Q: What does DFT (PBEsol) give for ordered TiFe2Al0.5Ga0.5 (#123) (superlattice, 1/1 stacking)?
A: The electronic density of states near the Fermi level (within about 0.4 eV) is 1.109 states/eV per atom, the spin polarisation in the vicinity of the Fermi level is -32.45 % and the maximum spin magnetic moment on a single atom is 0.355 Bohr magnetons.

Q: What does DFT (PBEsol) give for CoHf2Sb (#11)?
A: The electronic density of states near the Fermi level (within about 0.4 eV) is 0.694 states/eV per atom.

Task: estimate the BLYP result for Hf2ZrGeN4O2 (P4mm) (1 + 1 superlattice).
Answer: electronic density of states near the Fermi level (within about 0.4 eV) 0.074 states/eV per atom

Q: What does optB86b-vdW give for BaMg2Pt (Cmcm)?
A: The electronic density of states near the Fermi level (within about 0.4 eV) is 0.544 states/eV per atom.

Q: What does r2SCAN meta-GGA give for CHf2Te (#160)?
A: The electronic density of states near the Fermi level (within about 0.4 eV) is 0.169 states/eV per atom.

Task: estimate the HSE06 hybrid DFT result for BiSnTl (#156).
Answer: electronic density of states near the Fermi level (within about 0.4 eV) 0.447 states/eV per atom

Task: estimate the N12-SX result for AlB2 (P6/mmm).
Answer: electronic density of states near the Fermi level (within about 0.4 eV) 0.107 states/eV per atom

Q: What does TM give for TaVNi6 (P21/m) (2 + 2 superlattice)?
A: The electronic density of states near the Fermi level (within about 0.4 eV) is 0.761 states/eV per atom.

Task: estimate the DFT (PBEsol) result for BaLa2O2 (#139).
Answer: electronic density of states near the Fermi level (within about 0.4 eV) 1.026 states/eV per atom

Q: What does OFR2 give for ordered ZrSnS2Se1.5Te0.5 (#156) (superlattice, 2/2 stacking)?
A: The electronic density of states near the Fermi level (within about 0.4 eV) is 0.187 states/eV per atom.

Task: estimate the r2SCAN meta-GGA result for HfSnPb (Amm2) (1 + 1 superlattice).
Answer: electronic density of states near the Fermi level (within about 0.4 eV) 0.381 states/eV per atom

Task: estimate the optB88-vdW result for IrO4Ru (#14) (superlattice, 1/1 stacking).
Answer: electronic density of states near the Fermi level (within about 0.4 eV) 0.574 states/eV per atom